crystal	system	method	remark	result
amorphous Ga-Zn mixed oxide with a molar Ga-to-Zn ratio of 2:1	Ga atom (bonded to 4 O; 3.30 Å from the defect) at an O vacancy with one H 3.4 Å away (charge +1; as H on metal; the missing O was bonded to 2 Ga and 1 Zn; the metals nearest to the vacant site are Ga at 1.7 Å, Ga at 2.0 Å, Zn at 2.1 Å, Ga at 3.3 Å and Zn at 3.4 Å)	HSE06 on r2SCAN geometries	such values missed their lab check; a learned potential made the glass; the sign means little, as η is near 1	NQCC C_Q for Ga-71 17.1 MHz
amorphous 5:1:6 indium-gallium-zinc oxide	Ga atom (bonded to 4 O at 1.84 to 1.85 Å), defect-free, melt-quenched sample 7	LAK on r2SCAN geometries	such values missed their lab check; a learned potential made the glass	NQCC C_Q for Ga-71 13.7 MHz
amorphous In-Ga mixed oxide with a molar In-to-Ga ratio of 2:1	Ga atom (bonded to 4 O; 3.29 Å from the defect) at an O vacancy holding two H (charge 0; as two H on metals; the missing O was bonded to 1 In and 2 Ga; nearest metals Ga at 2.0 Å, Ga at 2.1 Å, In at 2.4 Å, In at 2.9 Å and Ga at 3.6 Å)	HSE06 on r2SCAN geometries	such values missed their lab check; a learned potential made the glass	NQCC C_Q for Ga-71 15.3 MHz
amorphous Ga-Zn mixed oxide with a molar Ga-to-Zn ratio of 5:1	Ga atom (bonded to 3 O and 1 H; to 4 O without the defect; 1.73 Å from the defect) at an O vacancy holding two H (charge +2; as one H on metal and a hydroxyl; the missing O was bonded to 3 Ga; nearest metals Ga at 1.8 Å, Ga at 1.8 Å, Ga at 2.5 Å, Ga at 3.3 Å and Ga at 3.4 Å)	r2SCAN	such values missed their lab check; a learned potential made the glass	NQCC C_Q for Ga-71 26.3 MHz; EFG asymmetry parameter η 0.79
amorphous In-Ga mixed oxide with a molar In-to-Ga ratio of 1:5	Ga atom (with a share of the trapped electrons; neighbours O at 1.91, 1.94, 2.09 and 2.25 Å; nearest metal Ga at 2.65 Å; 1.48 Å from the defect) at an O vacancy (charge 0; the missing O was bonded to 3 Ga; nearest metals Ga at 1.5 Å, Ga at 1.6 Å, Ga at 2.1 Å, Ga at 3.3 Å and Ga at 3.4 Å)	HSE06 on r2SCAN geometries	such values missed their lab check; a learned potential made the glass; the sign means little, as η is near 1	NQCC C_Q for Ga-71 -14.9 MHz; EFG asymmetry parameter η 0.93
amorphous Ga-Zn mixed oxide with a molar Ga-to-Zn ratio of 1:5	Ga atom (with a share of the trapped electrons; neighbours O at 1.86, 1.87 and 1.88 Å; nearest metal Ga at 2.51 Å; 1.58 Å from the defect) at an O vacancy (charge 0; the missing O was bonded to 2 Ga and 1 Zn; nearest metals Ga at 1.6 Å, Ga at 1.8 Å, Zn at 2.5 Å, Zn at 3.0 Å and Zn at 3.4 Å)	r2SCAN	such values missed their lab check; a learned potential made the glass	NQCC C_Q for Ga-71 -11.6 MHz; EFG asymmetry parameter η 0.16
amorphous 1:3:6 indium-gallium-zinc oxide	Ga atom (bonded to 4 O at 1.82 to 1.89 Å) (the lower in coupling of 2 such), defect-free, melt-quenched sample 7	LAK on r2SCAN geometries	such values missed their lab check; a learned potential made the glass	NQCC C_Q for Ga-71 13.2 MHz
amorphous InGaZnO4 of low density (4.75 g/cm³)	Ga atom (bonded to 4 O; 3.03 Å from the defect) at an O vacancy holding two H (charge 0; as two H on metals; the missing O was bonded to 2 In, 1 Ga and 1 Zn; nearest metals In at 2.0 Å, Ga at 2.3 Å, Zn at 2.6 Å, In at 2.6 Å and Zn at 3.5 Å)	LAK on r2SCAN geometries	such values missed their lab check; a learned potential made the glass; includes a lasting rearrangement of the glass	NQCC C_Q for Ga-71 -19.4 MHz
amorphous 2:3:1 indium-gallium-zinc oxide	Ga atom (bonded to 5 O at 1.83 to 2.06 Å), defect-free, melt-quenched sample 3	LAK on r2SCAN geometries	such values missed their lab check; a learned potential made the glass	NQCC C_Q for Ga-71 8.4 MHz
amorphous Ga-Zn mixed oxide with a molar Ga-to-Zn ratio of 1:1	Ga atom (bonded to 4 O; 3.18 Å from the defect) at an O vacancy holding one H (charge -1; as H on metal; the missing O was bonded to 2 Ga and 1 Zn; nearest metals Ga at 1.4 Å, Ga at 2.0 Å, Zn at 2.0 Å, Ga at 3.3 Å and Ga at 3.5 Å)	HSE06 on r2SCAN geometries	such values missed their lab check; a learned potential made the glass; metals trap two of the electrons; includes a lasting rearrangement of the glass	NQCC C_Q for Ga-71 15.9 MHz
amorphous 1:3:2 indium-gallium-zinc oxide	Ga atom (bonded to 4 O; 3.12 Å from the defect) at interstitial H (charge -1; as H on metal; nearest metals In at 1.9 Å, Ga at 1.9 Å, Zn at 2.0 Å, Ga at 3.1 Å and Ga at 3.3 Å)	r2SCAN	such values missed their lab check; a learned potential made the glass; usually not the lowest form at this charge	NQCC C_Q for Ga-71 15.0 MHz; EFG asymmetry parameter η 0.70
amorphous 1:4:1 indium-gallium-zinc oxide	Ga atom (bonded to 4 O; 3.84 Å from the defect) at an O vacancy holding two H (charge +2; as one H on metal and a hydroxyl; the missing O was bonded to 2 Ga and 1 Zn; nearest metals Ga at 1.8 Å, Ga at 1.9 Å, Zn at 2.6 Å, Ga at 2.9 Å and Ga at 3.7 Å)	r2SCAN	such values missed their lab check; a learned potential made the glass	NQCC C_Q for Ga-71 21.1 MHz; EFG asymmetry parameter η 0.70